First-principles data

Within r2SCAN+rVV10, monoclinic AlAsS<sub>3</sub> (C2/m, monoclinic) is found to have a ⟨V<sub>Bader</sub>⟩(Al) of 4.6 Å³, a ⟨V<sub>Bader</sub>⟩(As) of 22.4 Å³ and a ⟨V<sub>Bader</sub>⟩(S) of 27.2 Å³. Within r2SCAN, tetragonal Y<sub>3</sub>P<sub>2</sub>Se (I4/mmm, tetragonal) is found to have a ⟨V<sub>Bader</sub>⟩(Y) of 15.3 Å³, a ⟨V<sub>Bader</sub>⟩(P) of 31.3 Å³ and a ⟨V<sub>Bader</sub>⟩(Se) of 30.6 Å³. cubic ZnGaCr<sub>4</sub>S<sub>8</sub> (F-43m, cubic) was studied in r2SCAN, where its ⟨V<sub>Bader</sub>⟩(Zn) equals 13.4 Å³, its ⟨V<sub>Bader</sub>⟩(Ga) equals 13.6 Å³, its ⟨V<sub>Bader</sub>⟩(Cr) equals 9.8 Å³ and its ⟨V<sub>Bader</sub>⟩(S) equals 23.2 Å³. Within r2SCAN, tetragonal BaSr<sub>3</sub> (P4/mmm, tetragonal) is found to have a ⟨V<sub>Bader</sub>⟩(Ba) of 54.2 Å³ and a ⟨V<sub>Bader</sub>⟩(Sr) of 59.0 Å³. Within r2SCAN, monoclinic Pt<sub>3</sub>As<sub>2</sub> (C2/c, monoclinic) is found to have a ⟨V<sub>Bader</sub>⟩(Pt) of 18.2 Å³ and a ⟨V<sub>Bader</sub>⟩(As) of 15.5 Å³. Within r2SCAN+U+rVV10, trigonal Tl<sub>3</sub>Cu<sub>2</sub>PdBr<sub>8</sub> (P-3m1, trigonal) is found to have a ⟨V<sub>Bader</sub>⟩(Tl) of 32.1 Å³, a ⟨V<sub>Bader</sub>⟩(Cu) of 14.9 Å³, a ⟨V<sub>Bader</sub>⟩(Pd) of 15.7 Å³ and a ⟨V<sub>Bader</sub>⟩(Br) of 33.4 Å³. Within r2SCAN+rVV10, triclinic C<sub>22</sub>H<sub>16</sub>Cl<sub>2</sub>CuN<sub>8</sub>O<sub>8</sub> (P-1, triclinic) is found to have a ⟨V<sub>Bader</sub>⟩(Cu) of 9.9 Å³, a ⟨V<sub>Bader</sub>⟩(C) of 9.9 Å³, a ⟨V<sub>Bader</sub>⟩(O) of 17.3 Å³, a ⟨V<sub>Bader</sub>⟩(N) of 12.7 Å³, a ⟨V<sub>Bader</sub>⟩(H) of 5.7 Å³ and a ⟨V<sub>Bader</sub>⟩(Cl) of 5.4 Å³. tetragonal HfZr<sub>3</sub>O<sub>8</sub> (I-42m, tetragonal) was studied in r2SCAN, where its ⟨V<sub>Bader</sub>⟩(Hf) equals 9.8 Å³, its ⟨V<sub>Bader</sub>⟩(Zr) equals 9.8 Å³ and its ⟨V<sub>Bader</sub>⟩(O) equals 12.0 Å³. monoclinic Pd<sub>4</sub>SnSb (C2/m, monoclinic) was studied in r2SCAN, where its ⟨V<sub>Bader</sub>⟩(Pd) equals 17.6 Å³, its ⟨V<sub>Bader</sub>⟩(Sn) equals 17.3 Å³ and its ⟨V<sub>Bader</sub>⟩(Sb) equals 18.9 Å³. monoclinic Ba<sub>3</sub>YAs<sub>3</sub> (P2<sub>1</sub>/c, monoclinic) was studied in r2SCAN+rVV10, where its ⟨V<sub>Bader</sub>⟩(Ba) equals 31.6 Å³, its ⟨V<sub>Bader</sub>⟩(Y) equals 17.7 Å³ and its ⟨V<sub>Bader</sub>⟩(As) equals 48.6 Å³. Within r2SCAN, trigonal Au<sub>6</sub>In<sub>2</sub>Sb (P-3m1, trigonal) is found to have a ⟨V<sub>Bader</sub>⟩(Au) of 22.2 Å³, a ⟨V<sub>Bader</sub>⟩(In) of 17.3 Å³ and a ⟨V<sub>Bader</sub>⟩(Sb) of 20.4 Å³. Br$_{5}$K$_{4}$Rb (I4/mmm) was studied in r2SCAN+rVV10, where its ⟨V<sub>Bader</sub>⟩(Rb) equals 27.9 Å³, its ⟨V<sub>Bader</sub>⟩(K) equals 22.4 Å³ and its ⟨V<sub>Bader</sub>⟩(Br) equals 48.5 Å³. Within r2SCAN, tetragonal Ca<sub>2</sub>Zn<sub>7</sub>Al (P-4m2, tetragonal) is found to have a ⟨V<sub>Bader</sub>⟩(Ca) of 14.5 Å³, a ⟨V<sub>Bader</sub>⟩(Zn) of 20.3 Å³ and a ⟨V<sub>Bader</sub>⟩(Al) of 15.0 Å³. Within r2SCAN, monoclinic MgZn<sub>4</sub>Ga<sub>5</sub> (C2/m, monoclinic) is found to have a ⟨V<sub>Bader</sub>⟩(Mg) of 8.9 Å³, a ⟨V<sub>Bader</sub>⟩(Zn) of 17.5 Å³ and a ⟨V<sub>Bader</sub>⟩(Ga) of 19.8 Å³. Within r2SCAN, Ti2CAs (P63/mmc) is found to have a ⟨V<sub>Bader</sub>⟩(Ti) of 9.0 Å³, a ⟨V<sub>Bader</sub>⟩(C) of 13.8 Å³ and a ⟨V<sub>Bader</sub>⟩(As) of 21.2 Å³. Within r2SCAN, orthorhombic Ba<sub>2</sub>Ge<sub>3</sub>Si (Fmmm, orthorhombic) is found to have a ⟨V<sub>Bader</sub>⟩(Ba) of 28.3 Å³, a ⟨V<sub>Bader</sub>⟩(Ge) of 28.6 Å³ and a ⟨V<sub>Bader</sub>⟩(Si) of 25.3 Å³. Within r2SCAN, Y4NiAu3 (Pmm2) is found to have a ⟨V<sub>Bader</sub>⟩(Y) of 16.3 Å³, a ⟨V<sub>Bader</sub>⟩(Ni) of 25.0 Å³ and a ⟨V<sub>Bader</sub>⟩(Au) of 31.1 Å³. orthorhombic NbCoSi (Pnma, orthorhombic) was studied in r2SCAN, where its ⟨V<sub>Bader</sub>⟩(Nb) equals 13.4 Å³, its ⟨V<sub>Bader</sub>⟩(Co) equals 12.5 Å³ and its ⟨V<sub>Bader</sub>⟩(Si) equals 13.7 Å³. orthorhombic CsCeCoSe<sub>3</sub> (Cmcm, orthorhombic) was studied in r2SCAN+rVV10, where its ⟨V<sub>Bader</sub>⟩(Cs) equals 37.9 Å³, its ⟨V<sub>Bader</sub>⟩(Ce) equals 20.0 Å³, its ⟨V<sub>Bader</sub>⟩(Co) equals 14.7 Å³ and its ⟨V<sub>Bader</sub>⟩(Se) equals 36.7 Å³. tetragonal La<sub>3</sub>Ta<sub>2</sub>N<sub>5</sub>S<sub>2</sub> (I4/mmm, tetragonal) was studied in r2SCAN, where its ⟨V<sub>Bader</sub>⟩(La) equals 19.0 Å³, its ⟨V<sub>Bader</sub>⟩(Ta) equals 9.7 Å³, its ⟨V<sub>Bader</sub>⟩(N) equals 13.3 Å³ and its ⟨V<sub>Bader</sub>⟩(S) equals 26.0 Å³. tetragonal VRh<sub>6</sub>Sn (P4/mmm, tetragonal) was studied in r2SCAN, where its ⟨V<sub>Bader</sub>⟩(V) equals 9.0 Å³, its ⟨V<sub>Bader</sub>⟩(Rh) equals 15.1 Å³ and its ⟨V<sub>Bader</sub>⟩(Sn) equals 14.2 Å³. Within r2SCAN+rVV10, orthorhombic CsYCoS<sub>3</sub> (Cmcm, orthorhombic) is found to have a ⟨V<sub>Bader</sub>⟩(Cs) of 36.4 Å³, a ⟨V<sub>Bader</sub>⟩(Y) of 14.1 Å³, a ⟨V<sub>Bader</sub>⟩(Co) of 12.8 Å³ and a ⟨V<sub>Bader</sub>⟩(S) of 31.5 Å³. Within r2SCAN+U, trigonal MgSnVF<sub>6</sub> (P-31c, trigonal) is found to have a ⟨V<sub>Bader</sub>⟩(Mg) of 4.5 Å³, a ⟨V<sub>Bader</sub>⟩(Sn) of 20.1 Å³, a ⟨V<sub>Bader</sub>⟩(V) of 10.6 Å³ and a ⟨V<sub>Bader</sub>⟩(F) of 15.3 Å³. orthorhombic BaCd<sub>2</sub> (Imma, orthorhombic) was studied in r2SCAN, where its ⟨V<sub>Bader</sub>⟩(Ba) equals 30.8 Å³ and its ⟨V<sub>Bader</sub>⟩(Cd) equals 32.3 Å³. orthorhombic Ni<sub>14</sub>PtCu (Amm2, orthorhombic) was studied in r2SCAN, where its ⟨V<sub>Bader</sub>⟩(Ni) equals 10.7 Å³, its ⟨V<sub>Bader</sub>⟩(Pt) equals 16.1 Å³ and its ⟨V<sub>Bader</sub>⟩(Cu) equals 10.2 Å³. Within r2SCAN+rVV10, cubic Tb<sub>4</sub>Sb<sub>3</sub> (I-43d, cubic) is found to have a ⟨V<sub>Bader</sub>⟩(Tb) of 19.6 Å³ and a ⟨V<sub>Bader</sub>⟩(Sb) of 38.0 Å³. monoclinic Pd<sub>8</sub>Ge<sub>2</sub>Sb (C2/m, monoclinic) was studied in r2SCAN, where its ⟨V<sub>Bader</sub>⟩(Pd) equals 16.3 Å³, its ⟨V<sub>Bader</sub>⟩(Ge) equals 12.3 Å³ and its ⟨V<sub>Bader</sub>⟩(Sb) equals 17.9 Å³. trigonal CsRbZn<sub>2</sub>As<sub>2</sub> (P-3m1, trigonal) was studied in r2SCAN+rVV10, where its ⟨V<sub>Bader</sub>⟩(Cs) equals 37.0 Å³, its ⟨V<sub>Bader</sub>⟩(Rb) equals 28.5 Å³, its ⟨V<sub>Bader</sub>⟩(Zn) equals 19.6 Å³ and its ⟨V<sub>Bader</sub>⟩(As) equals 34.5 Å³. Within r2SCAN+U, tetragonal Mg<sub>30</sub>ZnTiO<sub>32</sub> (P4/mmm, tetragonal) is found to have a ⟨V<sub>Bader</sub>⟩(Mg) of 4.5 Å³, a ⟨V<sub>Bader</sub>⟩(Zn) of 8.5 Å³, a ⟨V<sub>Bader</sub>⟩(Ti) of 9.6 Å³ and a ⟨V<sub>Bader</sub>⟩(O) of 14.0 Å³. Within r2SCAN, Rh5Ga2Ge (Pbam) is found to have a ⟨V<sub>Bader</sub>⟩(Rh) of 15.5 Å³, a ⟨V<sub>Bader</sub>⟩(Ga) of 10.8 Å³ and a ⟨V<sub>Bader</sub>⟩(Ge) of 11.4 Å³. monoclinic C<sub>8</sub>H<sub>8</sub>ClNO<sub>2</sub> (P2<sub>1</sub>, monoclinic) was studied in r2SCAN+rVV10, where its ⟨V<sub>Bader</sub>⟩(C) equals 9.1 Å³, its ⟨V<sub>Bader</sub>⟩(H) equals 5.5 Å³, its ⟨V<sub>Bader</sub>⟩(O) equals 15.2 Å³, its ⟨V<sub>Bader</sub>⟩(N) equals 16.4 Å³ and its ⟨V<sub>Bader</sub>⟩(Cl) equals 29.7 Å³. NaLi2NpBr6 (R3) was studied in r2SCAN+U, where its ⟨V<sub>Bader</sub>⟩(Na) equals 9.9 Å³, its ⟨V<sub>Bader</sub>⟩(Li) equals 4.1 Å³, its ⟨V<sub>Bader</sub>⟩(Np) equals 22.6 Å³ and its ⟨V<sub>Bader</sub>⟩(Br) equals 40.6 Å³.